Simulation summary

## Ni3Pt2 in R-3m
r²SCAN results
interband ε2 (0.5 eV): 88
interband ε2 (0.75 eV): 77
interband ε2 (1 eV): 48
interband ε2 (1.25 eV): 36
interband ε2 (1.5 eV): 31
interband ε2 (2 eV): 21

## Sr2Au2Bi3 in C2/m, 197Au Mössbauer spectrum
r2SCAN+rVV10 results
quadrupole splitting (Au): 0.55 mm/s
field gradient Vzz (Au): 4.79 ×10²¹ V/m²
field gradient's asymmetry (Au): 0.71

## AgZn2AlTe4 in I-42m, Zn-site Mn, in the growth that favours it most
r2SCAN+rVV10 with HSE06 band edges results
formation energy with Fermi level at valence band top (charge 0): 0.06 eV

## Cmcm HfSi2(010) on I4/mmm In(001)
r2SCAN+rVV10 results
remark: the work of separation and contact potential missed their lab checks
work of separation: 1.87 J/m²
contact potential: 0.32 eV

## zirconium diselenide in P6_3mc, p-type transport
HSE06 + spin-orbit coupling results
highest power factor over relaxation time (with a coefficient of at least 100 microvolt per K, 300 K): 7.4 ×10¹⁰ W/(m K² s)

## Au2In3Al in P-4m2
r²SCAN results
field gradient Vzz (Au): -1.67 ×10²¹ V/m²
field gradient's asymmetry (Au): 0.42
quadrupole coupling size (Au): 22.1 MHz
highest NQR line (Au): 11.4 MHz

## amorphous Ti33.33O66.67, Ti-site Co
HSE06 results
remark: this method failed its lab check; a learned potential made the glass; the carrier often lies away from the defect
standard deviation over sites of the transition level above valence band (-2/-3): 0.09 eV

## film of CuAl2 on AlGaN2(0001)
r2SCAN with HSE06 band edges results
remark: this method failed its lab check
electron barrier: 1.57 eV
hole barrier: 2.62 eV

## titanium(IV) sulfite in P2_1/c, at 300 K
r2SCAN+U results
lattice thermal conductivity within one 100 nm grain (a): 2.4 W/(m K)
lattice thermal conductivity within one 100 nm grain (b): 1.9 W/(m K)
lattice thermal conductivity within one 100 nm grain (c): 1.2 W/(m K)

## amorphous Si33.33O66.67, Si-site Cu, mean over sites
HSE06 results
remark: this method missed its lab check; a learned potential made the glass; HSE06 spreads holes too much in silica
vertical level above valence band (charge 0 to -1): 4.43 eV
vertical level below conduction band (charge 0 to -1): 3.04 eV
vertical level above valence band (charge -1 to 0): 1.19 eV
vertical level below conduction band (charge -1 to 0): 6.30 eV
vertical level above valence band (charge -1 to -2): 5.94 eV
vertical level below conduction band (charge -1 to -2): 1.55 eV

## Hf3TiO8 in P-1, interstitial O, in the growth that favours it most
r2SCAN with HSE06 band edges results
formation energy with Fermi level at valence band top (charge +2): 0.95 eV

## double perovskite tricalcium tungstate, vacancy on the W sublattice
r2SCAN with HSE06 band edges results
transition level above valence band (+3/+2): 1.35 eV
transition level below conduction band (+3/+2): 3.33 eV
transition level above valence band (-4/-6): 3.76 eV
transition level below conduction band (-4/-6): 0.92 eV

## Egyptian blue in P4/ncc, at 300 K
r²SCAN results
frequency below which heat is carried in 100 nm grains (50%): 109 cm-1
frequency below which heat is carried in 100 nm grains (90%): 399 cm-1

## Mg6AuGa2 in P-62m
r²SCAN results
field gradient Vzz (Au): 15.7 ×10²¹ V/m²
field gradient's asymmetry (Au): 0.00
quadrupole coupling size (Au): 207 MHz
highest NQR line (Au): 104 MHz

## Hf4CoNi in I422
r2SCAN + spin-orbit coupling results
orbital moments (spins along a, Co): 0.038 μB

## Na4EuSi2Po6 in C2
r2SCAN+U results
Curie Weiss temperature: -0.34 K

## BaIr2GeP in I4mm
r²SCAN results
field gradient Vzz (Ir): 11.9 ×10²¹ V/m²
field gradient's asymmetry (Ir): 0.41

## La2RhAgAu in P2_1/m, 197Au Mössbauer spectrum
r²SCAN results
quadrupole splitting (Au): -2.43 mm/s
field gradient Vzz (Au): -21.5 ×10²¹ V/m²
field gradient's asymmetry (Au): 0.63

## K3Sc2CrSe6 in C2/m
r2SCAN+rVV10 shifted to the HSE06 gap results
onset of direct absorption at 10 per μm: 2.89 eV

## orthorhombic FeP2(010) on top of α-AlAsO4(01-12)
r2SCAN+rVV10 results
work of separation: 1.19 J/m²
interface dipole: 0.06 eV

## monoclinic Ni3Sn4(100) on top of tetragonal AgTcO4(101)
r2SCAN+rVV10 results
remark: this method failed a lab check: work of separation
work of separation: 1.14 J/m²

## Ba2SrWO6 in C2/m, vacancy on the O sublattice, site 8j at 0.04 0.27 0.32
DD-RSH-CAM results
remark: further charges may be stable
transition level below conduction band (+1/0): 0.89 eV

## BaSr3Ir in P2_1, 193Ir Mössbauer spectrum
r2SCAN+rVV10 results
quadrupole splitting (Ir): 1.44 mm/s
field gradient Vzz (Ir): 8.67 ×10²¹ V/m²
field gradient's asymmetry (Ir): 0.67

## AuZn2Ga8 in C2/m, 197Au Mössbauer spectrum
r²SCAN results
quadrupole splitting (Au): 0.43 mm/s
field gradient Vzz (Au): 3.66 ×10²¹ V/m²
field gradient's asymmetry (Au): 0.80

## CoPd2Ag in P4/mmm
r2SCAN + spin-orbit coupling results
magnetic anisotropy constant: 2.27 MJ/m³
magnetic anisotropy energy: 0.84 meV per magnetic atom

## Sr5P2 in C2/c
r2SCAN+rVV10 results
net magnetic moment: 0.0 μB per atom

## NaLi3Si6 in Pnma, p-type transport
HSE06 + spin-orbit coupling results
Seebeck coefficient at 900 K (doping 1e+18 per cm³): 55 μV/K

## MgCd4Te5 in I-4m2
r2SCAN + spin-orbit coupling results
undoped conductivity over relaxation time (a, 600 K): 1.7e-05 ×10¹⁸ per Ω m s
undoped conductivity over relaxation time (c, 600 K): 1.6e-05 ×10¹⁸ per Ω m s

## NbMnAs in Pnma
r2SCAN + spin-orbit coupling results
magnetic anisotropy constant: 0.072 MJ/m³
magnetic anisotropy energy: 0.020 meV per magnetic atom

## Si–Al0.7La0.3O1.5 interface
r²SCAN results
remark: a learned potential made the glass; this method failed its lab check
insulator density: 4.082 g/cm³
insulator's optical permittivity: 3.084

## TaNiVS4 in Imma
r2SCAN + spin-orbit coupling results
magnetic anisotropy constant: 0.72 MJ/m³
magnetic anisotropy energy: 0.27 meV per magnetic atom

## Ba2AuIn3Ga4 in P-4m2
r²SCAN results
quadrupole coupling size (Au): 90.5 MHz
highest NQR line (Au): 45.3 MHz